DFT results

Crystal	Space group	System	Theory	Mean electron effective mass [m_e]	measured
silicon(IV) oxide	Cc	-3% [100] uniaxial strain	DFT-PBEsol	0.55	SiO2 (amorphous): electron mass = 0.5 m_e (film, tunnelling effective mass, thermally grown thin oxide, Fowler-Nordheim tunnelling)
ordered Sn0.5Si0.5O2	Cmmm	under +4.5% shear between [001] and [010]	DFT-PBEsol	0.27	-